| formula | case | theory | normal component of the SiO kinetic energy after 87.3 fs [eV] | normal component of the SiO kinetic energy after 105.3 fs [eV] | normal component of the SiO kinetic energy after 123.3 fs [eV] | normal component of the SiO kinetic energy after 142.8 fs [eV] | normal component of the SiO kinetic energy after 162.3 fs [eV] |
|---|---|---|---|---|---|---|---|
| 2×1 reconstructed Si0.5Ge0.5(100) surface, each dimer atom bearing one H, with O added at a density of 0.8 per square nanometre | recoil ejection of SiO from the surface, collective outward surface-normal recoil of 10.31 eV on SiO with its co-shared ligands, 3 Si-Ge and 1 O-Si substrate bonds, Si 2.83 Å below the highest atom, 1.22 nm² cell, 0 K, one trajectory | r2SCAN molecular dynamics | 1.87 | 1.75 | 1.63 | 1.56 | 1.55 |